First-principles data

According to LDA on r²SCAN+rVV10 geometries, a free-standing (010) film of 6 cation layers cut from polar orthorhombic (Pca21) HfO2 (polar axis c, with 1 H2O taken up on each face per 26 Å² cell) (remark: the same calculation in r2SCAN+rVV10 missed its lab check) has a surface energy (mean of both faces, relative to the crystal and free H2O at 0 K) of 0.7 J/m² and an energy change from the bare film (per H2O taken up, negative if favorable) of -2.314 eV.